Relaxed structures from a DFT study of Bi on Al's site in GaAl3P4 (P-43m)

They can include metastable forms and reference structures, such as a clean host or a free molecule. Learned potentials proposed many of the starting structures, and made any amorphous part.

A periodic cell (Al17BiGa6P24, charge +1, net moment 1 μB), relaxed in DD-RSH-CAM:
48
Lattice="-5.4726 -5.4726 5.4726 -5.4726 5.4726 5.4726 -5.4726 0 -10.9453" pbc="T T T"
P -6.992 1.209 -6.694
Al -8.157 -2.715 -5.512
Ga -5.438 -0.055 -5.418
Al -8.253 2.758 -5.438
P -9.419 -4.264 -4.258
P -6.842 -1.396 -4.068
P -9.586 1.371 -4.084
Al -8.149 0.059 -2.751
Bi -10.94 -2.738 -2.741
Al -5.46 -2.734 -2.702
Al -2.732 -0.012 -2.739
Al -10.942 2.748 -2.741
P -6.84 -4.101 -1.367
P -4.095 -1.363 -1.365
P -12.294 1.372 -1.393
P -6.815 1.405 -1.368
P -9.568 4.098 -1.378
P -9.413 -1.216 -1.218
Ga -5.468 0.001 -0.007
Al -8.201 2.745 -0.003
Al -8.15 -2.753 0.054
Ga -10.955 0.061 0.055
P -9.559 -4.105 1.373
P -12.291 -1.395 1.359
P -6.825 -1.351 1.396
P -9.563 1.41 1.393
P -4.097 1.372 1.363
P -6.842 4.11 1.359
Al -10.921 -2.736 2.725
Al -5.487 -2.737 2.741
Al -8.204 0.018 2.733
Al -2.787 -0.049 2.708
Al -5.477 2.739 2.697
Al -13.623 -0.048 2.759
P -6.851 -4.104 4.092
P -9.581 -1.352 4.07
P -4.118 -1.396 4.108
P -6.846 1.408 4.073
P -4.093 4.076 4.06
Al -8.258 -2.753 5.415
Ga -5.454 0.06 5.412
Ga -5.499 5.418 5.408
Ga -10.941 -0.001 5.471
Al -8.208 2.745 5.468
P -6.993 -1.218 6.689
P -9.594 1.404 6.833
P -6.842 4.1 6.843
Al -8.259 0.059 8.217

A periodic cell (Al17BiGa6P24), relaxed in DD-RSH-CAM:
48
Lattice="-5.4726 -5.4726 5.4726 -5.4726 5.4726 5.4726 -5.4726 0 -10.9453" pbc="T T T"
P -7.037 1.151 -6.672
Al -8.175 -2.749 -5.506
Al -8.265 2.72 -5.455
Ga -5.468 -0.075 -5.42
P -9.397 -4.316 -4.283
P -6.864 -1.418 -4.057
P -4.092 1.348 -4.106
P -9.605 1.362 -4.087
Bi -10.962 -2.74 -2.747
Al -5.486 -2.747 -2.696
Al -8.168 0.049 -2.742
Al -2.744 -0.027 -2.744
Al -10.956 2.735 -2.746
P -6.864 -4.118 -1.371
P -4.11 -1.378 -1.37
P -12.309 1.365 -1.406
P -6.82 1.406 -1.381
P -9.579 4.082 -1.383
P -9.388 -1.192 -1.188
Al -8.169 -2.75 0.046
Ga -10.963 0.046 0.045
Ga -5.484 -0.008 -0.01
Al -8.217 2.731 -0.012
P -12.301 -1.428 1.345
P -6.856 4.095 1.349
P -6.842 -1.359 1.405
P -9.585 1.414 1.395
P -4.102 1.357 1.354
Al -10.926 -2.748 2.704
Al -5.515 -2.745 2.749
Al -13.634 -0.073 2.736
Al -2.805 -0.072 2.72
Al -8.22 0.022 2.725
Al -5.483 2.728 2.677
P -9.598 -1.36 4.045
P -4.1 4.054 4.039
P -6.872 -4.121 4.092
P -4.139 -1.426 4.11
P -6.858 1.417 4.056
Al -8.273 -2.746 5.407
Ga -5.483 0.046 5.406
Ga -5.491 5.4 5.403
Ga -10.951 -0.009 5.462
Al -8.221 2.734 5.468
P -7.062 -1.184 6.64
P -9.622 1.41 6.835
P -6.859 4.086 6.838
Al -8.275 0.053 8.196

A periodic cell (Al17BiGa6P24, charge -1, net moment 1 μB), relaxed in DD-RSH-CAM with forces of up to 0.12 eV/Å left:
48
Lattice="-5.4726 -5.4726 5.4726 -5.4726 5.4726 5.4726 -5.4726 0 -10.9453" pbc="T T T"
P -7.097 1.124 -6.67
Al -8.169 -2.746 -5.511
Al -8.26 2.728 -5.455
Ga -5.478 -0.043 -5.441
P -9.398 -4.338 -4.345
P -6.855 -1.401 -4.066
P -9.604 1.378 -4.094
Al -2.749 -0.027 -2.758
Al -8.151 0.093 -2.751
Al -5.489 -2.734 -2.699
Al -10.95 2.728 -2.746
Bi -10.858 -2.89 -2.648
P -6.863 -4.109 -1.373
P -4.113 -1.369 -1.366
P -12.309 1.375 -1.412
P -6.791 1.43 -1.388
P -9.583 4.101 -1.394
P -9.378 -1.109 -1.2
Al -8.194 -2.714 0.003
Ga -5.491 -0.01 -0.011
Ga -10.956 0.083 0.043
Al -8.225 2.731 -0.03
P -9.559 -4.111 1.344
P -12.292 -1.407 1.341
P -4.106 1.365 1.335
P -6.855 4.098 1.335
P -6.843 -1.37 1.395
P -9.579 1.426 1.408
Al -10.908 -2.731 2.692
Al -5.51 -2.741 2.748
Al -2.829 -0.077 2.701
Al -13.645 -0.042 2.719
Al -8.201 0.021 2.727
Al -5.476 2.735 2.673
P -4.1 4.058 4.032
P -6.884 -4.112 4.08
P -9.573 -1.358 4.053
P -4.144 -1.428 4.111
P -6.84 1.412 4.067
Al -8.235 -2.714 5.439
Ga -5.483 0.029 5.43
Ga -5.511 5.398 5.375
Ga -10.943 -0.012 5.453
Al -8.217 2.738 5.465
P -6.962 -1.249 6.732
P -9.613 1.404 6.832
P -6.854 4.088 6.835
Al -8.253 0.036 8.18

A periodic cell (Al17BiGa6P24, charge -2), relaxed in DD-RSH-CAM with forces of up to 0.10 eV/Å left:
48
Lattice="-5.4726 -5.4726 5.4726 -5.4726 5.4726 5.4726 -5.4726 0 -10.9453" pbc="T T T"
Al -8.204 -0.032 -8.153
P -6.852 1.294 -6.844
Ga -5.526 -0.036 -5.477
Al -8.186 2.676 -5.526
Al -8.219 -2.728 -5.433
P -9.398 -4.384 -4.279
P -6.82 -1.406 -4.052
P -4.1 1.334 -4.108
P -9.578 1.402 -4.107
Bi -10.593 -2.299 -3.036
Al -8.212 -0.002 -2.766
Al -5.467 -2.724 -2.669
Al -2.74 0 -2.734
Al -10.937 2.75 -2.747
P -6.881 -4.109 -1.377
P -12.307 1.397 -1.385
P -6.824 1.411 -1.412
P -9.579 4.079 -1.352
P -4.103 -1.345 -1.338
P -9.278 -1.099 -1.026
Ga -5.495 0.039 -0.001
Al -8.204 2.721 -0.007
Al -8.143 -2.755 0.106
Ga -10.973 0.053 0.062
P -12.286 -1.444 1.336
P -6.849 4.122 1.339
P -6.815 -1.337 1.438
P -4.084 1.343 1.373
P -9.588 1.432 1.419
Al -10.908 -2.74 2.704
Al -13.648 -0.116 2.729
Al -8.206 0.059 2.744
Al -5.471 2.741 2.658
Al -5.506 -2.733 2.777
P -9.598 -1.337 4.043
P -4.085 4.04 4.029
P -6.854 -4.131 4.123
P -4.118 -1.41 4.105
P -6.824 1.441 4.062
Al -8.289 -2.751 5.407
Ga -5.457 0.03 5.434
Ga -5.473 5.348 5.43
Ga -10.95 0.029 5.456
Al -8.22 2.727 5.472
P -7.138 -1.126 6.576
P -9.627 1.419 6.855
P -6.872 4.078 6.851
Al -8.257 0.056 8.213
